DFT results

bare TiN(100), reaction [CH3O]* + Ru(chd)(CO)3 → [CH3O]Ru(chd)(CO)2* + CO (Ru(chd)(CO)3 = tricarbonyl(1,3-cyclohexadiene)ruthenium) at a full inhibitor layer of trimethoxy(propyl)silane (bound by Si(nPr)(OMe)3 → SiC5H13O2* + CH3O*; 1.7 per nm²), less one molecule per cell,, 1.78 nm² cell | rev-vdW-DF2//r²SCAN+rVV10 (remark: not checked against measurements; a spectator ligand has slipped on or left its metal) | E$_{TS}$ relative to the separated reactants: 2.12 eV | reaction barrier from the adsorbed state: 2.76 eV | ΔE, separated reactants → adsorbed products: 1.60 eV | energy of the separated products relative to the separated reactants: 1.72 eV
bare CoSi2(111), ending in a Si-Co-Si trilayer, reaction MoCl5 → MoCl4* + Cl* at a full inhibitor layer of (dimethylamino)trimethylsilane (bound by SiMe3(NMe2) → SiC5H14N* + H*; 2.7 per nm²), less one molecule per cell,, 1.10 nm² cell | optB88-vdW//r²SCAN+rVV10 (remark: not checked against measurements; from a constrained structure, not a true saddle) | E$_{TS}$ relative to the separated reactants: -2.14 eV | transition-state destabilization by the inhibitor (positive if raised), inhibited minus uninhibited surface at their respective best sites: 0.14 eV
amorphous HfO$_2$ with 6.7 OH per 100 Å² of surface, reaction O-H* + HfCp(OMe)3 → O-Hf(C5H5)(OMe)2* + MeOH (HfCp(OMe)3 = (cyclopentadienyl)trimethoxohafnium) at a full inhibitor layer of butanethiol (bound by BuSH + OH* → C4H9S* + H2O; 3.3 per nm²), less one molecule per cell,, supercell area of 1.19 nm² | rev-vdW-DF2//r²SCAN+rVV10 (remark: not checked against measurements; one patch of a glass that a learned potential made) | E$_{TS}$ relative to the separated reactants: -0.66 eV | reaction barrier from the adsorbed state: 0.59 eV | transition-state destabilization by the inhibitor (positive if raised), inhibited minus uninhibited surface at their respective best sites: 0.84 eV | ΔE, separated reactants → adsorbed products: -0.97 eV | energy of the separated products relative to the separated reactants: -0.49 eV
W (110), bare, reaction [C4H9S]* + AlMe3 → Me* + [C4H9S]AlMe2* (AlMe3 = trimethylaluminium) at a full inhibitor layer of butanethiol (bound by BuSH → C4H9S* + ½ H2; 6.1 per nm²), less one molecule per cell,, supercell area of 1.48 nm² | rev-vdW-DF2//r²SCAN+rVV10 (remark: not checked against measurements; the reference layer relaxed to a lower form) | ΔE, separated reactants → adsorbed products: -0.34 eV
4H-SiC(0001), with one OH on each top Si atom, tricarbonyl(2,3-dimethylbutadiene)ruthenium adsorbed, 0.98 nm² cell | transition-state theory on ωB97M-V//r²SCAN+rVV10 (remark: not checked against measurements; on the hexagonally stacked one of this polytype's two terraces) | lg(k$_{des}$/s⁻¹), molecular desorption, T = 150 °C: 11.5 | lg(k$_{des}$/s⁻¹), molecular desorption, T = 250 °C: 12.8
bare Ru(0001), reaction Ru(EtCp)2 → C14H17Ru* + H* (by C-H scission; Ru(EtCp)2 = bis(ethylcyclopentadienyl)ruthenium) at a full inhibitor layer of 1-hexene (bound by BuCHCH2 → C6H11* + ½ H2; 4.4 per nm²), 1.57 nm² cell, gas at 10 Pa | transition-state theory on r²SCAN+rVV10 (remark: not checked against measurements; assumes that the H is carried off; with estimated vibrations) | log10 of the net turnover frequency in s⁻¹ at 150 °C, neglecting competing reactions: -13.1 | log10 of the net turnover frequency in s⁻¹ at 250 °C, neglecting competing reactions: -11.0 | log10 of the net turnover frequency in s⁻¹ at 350 °C, neglecting competing reactions: -9.4
amorphous SiO$_2$ with 4.1 OH per 100 Å² of surface, reaction C6H15Si* + H2O → C6H16OSi + H* at a full inhibitor layer of butyl(dimethylamino)dimethylsilane (bound by SiMe2(nBu)(NMe2) + H* → SiC6H15* + C2H7N; 2.1 per nm²), 10 Pa gas pressure, 1.45 nm² cell | transition-state theory on HSE06-D3(BJ)//r²SCAN+rVV10 (remark: r2SCAN+rVV10 missed its lab check on layers' densities and losses; a higher saddle may lie on the way; one patch of a glass that a learned potential made; the slab has a lower form) | log10 of the net turnover frequency in s⁻¹ at 150 °C, neglecting competing reactions: -13.3 | log10 of the net turnover frequency in s⁻¹ at 250 °C, neglecting competing reactions: -10.7 | log10 of the net turnover frequency in s⁻¹ at 350 °C, neglecting competing reactions: -9.0 | log10 of the net turnover frequency in s⁻¹ at 450 °C, neglecting competing reactions: -7.7
Cu (111), bare, reaction C8H18O3P* + H2O → OctPO3H2 + OH* at a full inhibitor layer of octylphosphonic acid (bound by OctPO3H2 → PC8H18O3* + ½ H2; 5.4 per nm²), 10 Pa gas pressure, 1.48 nm² cell | transition-state theory on optB88-vdW//r²SCAN+rVV10 (remark: r2SCAN+rVV10 missed its lab check on layers' densities and losses; a higher saddle may lie on the way; an unconfirmed saddle; other bonds change too; with estimated vibrations) | log10 of the back-reaction rate constant in s⁻¹ at 250 °C: 12.9 | base-10 logarithm of the reactive sticking coefficient, 250 °C: -12.5